Simulation summary

Within MS2, A15 Ta₃Pt is found to have a density of states within about 0.2 eV of the Fermi level of 1.165 states/eV per atom. Within TM, GaSi₂Ge (space group R3m, #160) is found to have a density of states within about 0.2 eV of the Fermi level of 0.383 states/eV per atom and a mean Fermi velocity of 10.30 10⁵ m/s. Ir₂Cu₂Pt (space group C2/m, #12) was studied in AM05, where its density of states within about 0.2 eV of the Fermi level equals 0.733 states/eV per atom. Within SCAN+rVV10, ordered PbSi₁.₅Ge₂.₅ (space group R3m, #160) is found to have a density of states within about 0.2 eV of the Fermi level of 0.121 states/eV per atom. Within HSE06, WAs₂ (tungsten diarsenide) (space group C2/m, #12) (+2.4% equibiaxial strain in (010)) is found to have a density of states within about 0.2 eV of the Fermi level of 0.245 states/eV per atom, an energy relative to the unstrained cell of 22.40 meV/atom and a mean in-plane stress, positive in tension of 8.495 GPa. HfPd6Cd (space group P4/mmm) was studied in HSE06, where its density of states within about 0.2 eV of the Fermi level equals 0.321 states/eV per atom. AgY₂ (space group P4/mmm, #123) (fixed MgY₂ cell) was studied in revTPSS, where its density of states within about 0.2 eV of the Fermi level equals 1.259 states/eV per atom. Within HSE06, ordered Ga₁.₅Al₀.₅NSb (space group P3m1, #156) is found to have a density of states within about 0.2 eV of the Fermi level of 0.243 states/eV per atom.